V$_3$Os$_5$Si (R$\bar{3}$, #148) by a learned potential, which relaxed it where DFT didn't -> volume, as a learned potential alone relaxes it 13.40 Å³ per atom, formation energy, as a learned potential alone relaxes it -0.257 eV per atom, energy above rivals, as a learned potential alone relaxes it 27 meV per atom
LaMn$_6$GaSi$_5$ (R3m, #160) by a learned potential, which relaxed it where DFT didn't -> volume, as a learned potential alone relaxes it 14.85 Å³ per atom, formation energy, as a learned potential alone relaxes it -0.260 eV per atom, energy above rivals, as a learned potential alone relaxes it 177 meV per atom
ZrOsH$_6$ (R$\bar{3}$m, #166) by a learned potential, which relaxed it where DFT didn't -> volume, as a learned potential alone relaxes it 7.14 Å³ per atom, formation energy, as a learned potential alone relaxes it -0.052 eV per atom, energy above rivals, as a learned potential alone relaxes it 180 meV per atom
KPd$_2$In$_3$ (P6/mmm, #191) by the learned potential PET-MAD, at its own relaxed structure and not DFT's -> volume, as a learned potential alone relaxes it 24.25 Å³ per atom, formation energy, as a learned potential alone relaxes it -0.398 eV per atom, energy above rivals, as a learned potential alone relaxes it 79 meV per atom
Mn2MoF7 (P-1) by the learned potential PET-OMATPES, at its own relaxed structure and not DFT's -> volume, as a learned potential alone relaxes it 13.11 Å³ per atom, formation energy, as a learned potential alone relaxes it -2.735 eV per atom, energy above rivals, as a learned potential alone relaxes it 58 meV per atom
LiCaPtSn (F-43m) by the learned potential PET-MAD, at its own relaxed structure and not DFT's -> volume, as a learned potential alone relaxes it 19.24 Å³ per atom, formation energy, as a learned potential alone relaxes it -0.771 eV per atom, energy above rivals, as a learned potential alone relaxes it 55 meV per atom
KBa$_2$SiO$_4$F (I4/mcm, #140) by the learned potential PET-MAD, at its own relaxed structure and not DFT's -> volume, as a learned potential alone relaxes it 16.60 Å³ per atom, formation energy, as a learned potential alone relaxes it -3.169 eV per atom, energy above rivals, as a learned potential alone relaxes it 36 meV per atom
Ag$_2$NiO$_4$ (Fd$\bar{3}$m, #227) by a learned potential, which relaxed it where DFT didn't -> volume, as a learned potential alone relaxes it 11.77 Å³ per atom, formation energy, as a learned potential alone relaxes it -0.092 eV per atom, energy above rivals, as a learned potential alone relaxes it 364 meV per atom
Mg$_3$PtAl (P2$_1$3, #198) by the learned potential PET-MAD, at its own relaxed structure and not DFT's -> volume, as a learned potential alone relaxes it 17.72 Å³ per atom, formation energy, as a learned potential alone relaxes it -0.552 eV per atom, energy above rivals, as a learned potential alone relaxes it 49 meV per atom
Na$_6$Mn$_5$Te$_6$Se$_2$ (C2, #5) by a learned potential, which relaxed it where DFT didn't -> volume, as a learned potential alone relaxes it 30.21 Å³ per atom, formation energy, as a learned potential alone relaxes it -0.858 eV per atom, energy above rivals, as a learned potential alone relaxes it 61 meV per atom
Ni$_4$BP (P$\bar{6}$, #174) by a learned potential, which relaxed it where DFT didn't -> volume, as a learned potential alone relaxes it 9.66 Å³ per atom, formation energy, as a learned potential alone relaxes it -0.433 eV per atom, energy above rivals, as a learned potential alone relaxes it 11 meV per atom
MnRhBi (P4/nmm, #129) by the learned potential PET-OMATPES, at its own relaxed structure and not DFT's -> volume, as a learned potential alone relaxes it 19.80 Å³ per atom, formation energy, as a learned potential alone relaxes it -0.255 eV per atom, energy above rivals, as a learned potential alone relaxes it 75 meV per atom
Zn$_4$NiS$_5$ (P3m1, #156) by the learned potential PET-OMATPES, at its own relaxed structure and not DFT's -> volume, as a learned potential alone relaxes it 18.65 Å³ per atom, formation energy, as a learned potential alone relaxes it -0.803 eV per atom, energy above rivals, as a learned potential alone relaxes it 69 meV per atom
CsIrO$_4$ (Ima2, #46) by a learned potential, which relaxed it where DFT didn't -> volume, as a learned potential alone relaxes it 19.26 Å³ per atom, formation energy, as a learned potential alone relaxes it -0.797 eV per atom, energy above rivals, as a learned potential alone relaxes it 155 meV per atom
HfBBi (P-3m1) by the learned potential PET-MAD, at its own relaxed structure and not DFT's -> volume, as a learned potential alone relaxes it 19.48 Å³ per atom, formation energy, as a learned potential alone relaxes it -0.606 eV per atom, energy above rivals, as a learned potential alone relaxes it 26 meV per atom
Na$_4$CrSe$_5$ (P2/m, #10) by a learned potential, which relaxed it where DFT didn't -> volume, as a learned potential alone relaxes it 23.66 Å³ per atom, formation energy, as a learned potential alone relaxes it -0.924 eV per atom, energy above rivals, as a learned potential alone relaxes it 80 meV per atom
La$_3$Fe$_2$Mo$_2$O$_{13}$ (I4/mmm, #139) by a learned potential, which relaxed it where DFT didn't -> volume, as a learned potential alone relaxes it 12.07 Å³ per atom, formation energy, as a learned potential alone relaxes it -2.662 eV per atom, energy above rivals, as a learned potential alone relaxes it 73 meV per atom
WCCl (Pmmn, #59) by the learned potential PET-MAD, at its own relaxed structure and not DFT's -> volume, as a learned potential alone relaxes it 17.42 Å³ per atom, formation energy, as a learned potential alone relaxes it -0.195 eV per atom, energy above rivals, as a learned potential alone relaxes it 336 meV per atom
NaMoSbO$_6$ (P2$_1$, #4) by the learned potential PET-MAD, at its own relaxed structure and not DFT's -> volume, as a learned potential alone relaxes it 12.04 Å³ per atom, formation energy, as a learned potential alone relaxes it -1.833 eV per atom, energy above rivals, as a learned potential alone relaxes it 71 meV per atom
Sc$_5$VC$_4$F$_4$ (Pm, #6) by a learned potential, which relaxed it where DFT didn't -> volume, as a learned potential alone relaxes it 11.95 Å³ per atom, formation energy, as a learned potential alone relaxes it -1.987 eV per atom, energy above rivals, as a learned potential alone relaxes it 85 meV per atom
Cs$_2$Sb$_4$O$_7$ (C2, #5) by the learned potential PET-MAD, at its own relaxed structure and not DFT's -> volume, as a learned potential alone relaxes it 23.03 Å³ per atom, formation energy, as a learned potential alone relaxes it -1.465 eV per atom, energy above rivals, as a learned potential alone relaxes it 66 meV per atom
Ta$_2$Mo$_2$CoP (P4/m, #83) by the learned potential PET-OMATPES, at its own relaxed structure and not DFT's -> volume, as a learned potential alone relaxes it 14.70 Å³ per atom, formation energy, as a learned potential alone relaxes it -0.312 eV per atom, energy above rivals, as a learned potential alone relaxes it 176 meV per atom
Mn$_2$Rh$_4$PtAlB$_2$ (P4/mbm, #127) by a learned potential, which relaxed it where DFT didn't -> volume, as a learned potential alone relaxes it 12.53 Å³ per atom, formation energy, as a learned potential alone relaxes it -0.583 eV per atom, energy above rivals, as a learned potential alone relaxes it 28 meV per atom
lithium orthothiostannate (P4$_2$/nmc, #137) by a learned potential, which relaxed it where DFT didn't -> volume, as a learned potential alone relaxes it 20.20 Å³ per atom, formation energy, as a learned potential alone relaxes it -1.227 eV per atom, energy above rivals, as a learned potential alone relaxes it 23 meV per atom
Bi2CrO6 (I-42m) by the learned potential PET-OMATPES, at its own relaxed structure and not DFT's -> volume, as a learned potential alone relaxes it 14.84 Å³ per atom, formation energy, as a learned potential alone relaxes it -1.519 eV per atom, energy above rivals, as a learned potential alone relaxes it 65 meV per atom
Rb$_2$MnF$_5$ (Cmc2$_1$, #36) by a learned potential, which relaxed it where DFT didn't -> volume, as a learned potential alone relaxes it 18.57 Å³ per atom, formation energy, as a learned potential alone relaxes it -2.938 eV per atom, energy above rivals, as a learned potential alone relaxes it 28 meV per atom
LaHgAlTe$_4$ (I$\bar{4}$, #82) by a learned potential, which relaxed it where DFT didn't -> volume, as a learned potential alone relaxes it 31.33 Å³ per atom, formation energy, as a learned potential alone relaxes it -0.845 eV per atom, energy above rivals, as a learned potential alone relaxes it 98 meV per atom
Cs$_3$Sm$_2$Cu$_2$Se$_6$ (Cmmm, #65) by the learned potential PET-OMat, at its own relaxed structure and not DFT's -> volume, as a learned potential alone relaxes it 30.56 Å³ per atom, formation energy, as a learned potential alone relaxes it -1.224 eV per atom, energy above rivals, as a learned potential alone relaxes it 51 meV per atom
AgLu2F7 (C2/m) by a learned potential, which relaxed it where DFT didn't -> volume, as a learned potential alone relaxes it 12.04 Å³ per atom, formation energy, as a learned potential alone relaxes it -3.695 eV per atom, energy above rivals, as a learned potential alone relaxes it 65 meV per atom
LiSrGaH$_6$ (F$\bar{4}$3m, #216) by the learned potential PET-MAD, at its own relaxed structure and not DFT's -> volume, as a learned potential alone relaxes it 11.29 Å³ per atom, formation energy, as a learned potential alone relaxes it -0.260 eV per atom, energy above rivals, as a learned potential alone relaxes it 109 meV per atom
Ba$_2$ZrTi$_2$O$_8$ (P4bm, #100) by a learned potential, which relaxed it where DFT didn't -> volume, as a learned potential alone relaxes it 17.02 Å³ per atom, formation energy, as a learned potential alone relaxes it -3.340 eV per atom, energy above rivals, as a learned potential alone relaxes it 185 meV per atom
BaRhB (P4/nmm, #129) by the learned potential PET-MAD, at its own relaxed structure and not DFT's -> volume, as a learned potential alone relaxes it 24.25 Å³ per atom, formation energy, as a learned potential alone relaxes it -0.482 eV per atom, energy above rivals, as a learned potential alone relaxes it 16 meV per atom